Computed values

crystal	symmetry	case	functional	result	measured
K2UO4	I4/mmm	-	DFT (PBE)	calculated band gap 1.99 eV	-
BHS	P213	-	HSE06 hybrid DFT	calculated band gap 4.68 eV	-
Ni7Co9H4	P-3m1	-	r2SCAN meta-GGA	crystallographic density D_x 8.79 g/cc; signed distance to the hull of all other phases (positive above) 37 meV atom⁻¹; E_coh 4.20 eV/atom; D(E_F) 0.70 per eV per atom	-
Lu2CdSe4	Fd-3m	gap: HSE06, wavelength: 589, thickness: 500	r2SCAN+rVV10 with independent particles and HSE06's gap, where absorption reaches 1 per μm	optical absorption edge taken at α = 1 μm⁻¹ 1.65 eV	-
PdNa2I4	P4/mmm	-	r2SCAN+rVV10	crystallographic density D_x 4.42 g/cc; signed distance to the hull of all other phases (positive above) 103 meV atom⁻¹; E_coh 2.64 eV/atom	-
Hf3Au3NaO8	R-3m	-	HSE06 hybrid DFT	calculated band gap 3.39 eV	-
BeCl2	Pa-3	-	r2SCAN0	calculated smallest direct band-gap energy E_g,dir 9.19 eV; crystallographic density D_x 1.90 g/cc; signed distance to the hull of all other phases (positive above) 16 meV atom⁻¹	BeCl2 (α): density 1.9 g/cm³
CoHBO3	Cc	-	r2SCAN meta-GGA	formation energy per atom -1.71 eV/atom	-
AgMg2	I4/mmm	-	r2SCAN meta-GGA	magnetic moment 0.00 Bohr magnetons per atom	-
Zn36Nd6Ba11Na	Imm2	-	r2SCAN meta-GGA	crystallographic density D_x 5.88 g/cc; signed distance to the hull of all other phases (positive above) 18 meV atom⁻¹; D(E_F) 0.63 per eV per atom	-
MnCN2	Fdd2	-	HSE06 hybrid DFT	formation energy per atom -0.23 eV/atom	-
FeCuS2	Pna21	-	r2SCAN linear response	energy width of the spin-wave dispersion from a linear-response (LR) calculation 170 meV; Weiss constant θ from linear-response J_ij -1184 K; spin-wave velocity v_sw from linear-response theory 62.2 km s⁻¹	-
CoAg3F6	C2/m	-	r2SCAN+U	formation energy per atom -1.51 eV/atom	-
CoBa2H5	I4mm	-	r2SCAN meta-GGA	magnetic moment 0.00 Bohr magnetons per atom	-
LaPaO4	I41/amd	-	HSE06 hybrid DFT	calculated smallest direct band-gap energy E_g,dir 4.61 eV	-
InYS2	R-3m	-	DFT (PBE)	calculated smallest direct band-gap energy E_g,dir 2.04 eV	-